Computed values

PBEsol on r2SCAN geometries gives dissolved Sn in MoN (space group Pnma) (rich limits set by the pure elements or spontaneous vacancies, ignoring other compounds) (remark: not checked against measurements; the perfect host can distort, which makes this less sure; this route is in doubt) an equilibrium activation energy for diffusion by the interstitial mechanism, relative to its most stable site (Mo-rich limit) of 9.85 eV and an equilibrium activation energy for diffusion by the interstitial mechanism, relative to its most stable site (N-rich limit) of 10.92 eV.